Calculated properties

crystal & space group & system & functional & result \\
\hline
rhombohedral GeSb$_{2}$S$_{4}$ & R-3m, no. 166 & (0001) in-plane biaxial strain of -1% & DFT-LDA & density of electronic states g(E) within roughly 0.2 eV on either side of the Fermi level 0.361 states/eV per atom; strain energy per atom 1.727 meV atom⁻¹; mean in-plane stress σ$_{∥}$ (positive = tensile) -1.382 GPa \\
hexagonal AgCuAl$_{2}$ & P-6m2, no. 187 & - & rSCAN & density of electronic states g(E) within roughly 0.2 eV on either side of the Fermi level 0.224 states/eV per atom; mean magnitude of the group velocity on the Fermi surface 9.179 10⁵ m/s \\